First-principles data

## Ba$_2$PdPt$_3$Bi$_4$ (space group P$\bar{4}$m2)
r2SCAN+rVV10 results
ε$_1$ at 633 nm: -1.7
Im(ε) at 633 nm: 10

## ScCu$_2$Zn$_2$Ga$_2$ (space group C2/m)
r2SCAN results
ε$_1$ at 633 nm: -4.8
Im(ε) at 633 nm: 21

## LaNiSn (space group C2/m)
r2SCAN results
ε$_1$ at 633 nm: 2.9
Im(ε) at 633 nm: 15

## Mg$_6$Rh$_5$Pd (space group Cmmm)
r2SCAN results
ε$_1$ at 633 nm: -5.8
Im(ε) at 633 nm: 15

## Y$_2$NiZn$_2$ (space group C2/m)
r2SCAN results
ε$_1$ at 633 nm: -7.6
Im(ε) at 633 nm: 15

## TiNb$_2$Mo (space group P4/mmm)
r2SCAN results
ε$_1$ at 633 nm: -1.8
Im(ε) at 633 nm: 24

## HfZr3Ag2 (space group P4mm)
r2SCAN results
ε$_1$ at 633 nm: 1.3
Im(ε) at 633 nm: 25

## MoSb$_2$S (space group C2/m)
r2SCAN results
ε$_1$ at 633 nm: 14
Im(ε) at 633 nm: 16

## Sr$_2$Pd$_6$Bi (space group C2/m)
r2SCAN results
ε$_1$ at 633 nm: -5.0
Im(ε) at 633 nm: 14

## Ti$_4$Ge$_2$CO (space group P$\bar{3}$m1)
r2SCAN results
ε$_1$ at 633 nm: -1.4
Im(ε) at 633 nm: 19

## YIr$_2$Si$_2$ (space group P4/nmm)
r2SCAN results
ε$_1$ at 633 nm: -0.91
Im(ε) at 633 nm: 17

## Ca$_2$PdGe (space group Amm2)
r2SCAN results
ε$_1$ at 633 nm: -1.1
Im(ε) at 633 nm: 16